First-principles data

| crystal | system | method | mean Bader charge on Y atoms [e] | mean Bader charge on Zr atoms [e] | mean Bader charge on O atoms [e] |
|---|---|---|---|---|---|
| Y-doped antipolar orthorhombic Pbca ZrO2 with 12.5% Y on the cation sites and 3.12% charge-compensating O vacancies on the O sites | Zr28Y4O62 SQS supercell, one configuration, matched to the polar phase's (111) plane at -2% biaxial strain, own lowest-energy orientation | r2SCAN+rVV10 | 2.25 | 2.68 | -1.36 |